amorphous InGaZnO4 quenched at 270 K/ps, In atom (bonded to 5 O; to 6 O without the defect; 2.19 Å from the defect) at an O vacancy (charge +2; the missing O was bonded to 3 In and 1 Ga; nearest metals In at 2.2 Å, In at 2.3 Å, Ga at 2.3 Å, In at 2.7 Å and In at 3.4 Å) / LAK on r²SCAN geometries (remark: such values missed their lab check, which had only other elements; a learned potential made the glass; the structure isn't a minimum in HSE06) / C_Q (e²qQ/h) of ¹¹⁵In: -94 MHz